Simulation summary

Task: estimate the DFT (r2SCAN) result for Sc2VRh5B2 (P4/mbm, #127).
Answer: density of states within about 0.4 eV of the Fermi level 0.391 states/eV per atom, spin polarisation near the Fermi level 38.83 % and largest spin moment on one atom 1.331 μB